- gaseous MgEtCl, name: chloro(ethyl)magnesium: ωB97M-V//ωB97X-D3(BJ) Mg 3s share of the extra electron's orbital in the relaxed anion 50 %, C 2p share of the extra electron's orbital in the relaxed anion 9 %, C 2s share of the extra electron's orbital in the relaxed anion 4 %, share of the extra electron's orbital in the relaxed anion that lies outside the free atoms' occupied shells 31 %, root-mean-square radius of the extra electron's orbital in the relaxed anion 2.7 Å
- oxidative reaction of CH3C(O)OOH with the Si–Si linkage of the silicon model cluster SiH₂(OH)–SiH₂F in aqueous medium, stepwise oxidation mechanism, 3 additional explicit waters, etchant concentration 1 mol/L: ωB97M-V/SMD//B3LYP-D4 (remark: this method missed its lab check; the change with temperature is unreliable) Gibbs energy barrier at 80 °C (largest rise from the reactants or any minimum reached first) 75.5 kJ/mol, log10 of the Eyring rate per bond in s⁻¹ (80 °C, 1 mol/L of etchant) 1.7
- slab model of the orthorhombic Pca21 ZrO₂ (100) surface (free-standing, 8 cation layers), bare slab, in-plane cell relaxed, areas taken before relaxation, polar axis [001]: r2SCAN+rVV10 (remark: not checked against measurements; the film left that phase as it relaxed, and what it became depends on the search; the k-mesh can miss a band edge) ionisation energy (mean of both faces) 8.26 eV, electron affinity (mean of both faces) 3.89 eV, computed band gap (counting any surface states) 4.37 eV
- transformation of H₂O plus SiH(SiH₃)₂(SiH₂OH) into SiH₂(OH)₂ plus SiH₂(SiH₃)₂ under aqueous conditions, 1 mol dm⁻³ in pure water, undissociated forms, no explicit solvent: ωB97M-V/C-PCM//B3LYP-D4 (remark: checked against only a few measurements) Gibbs energy of reaction at 25 °C -113.9 kJ/mol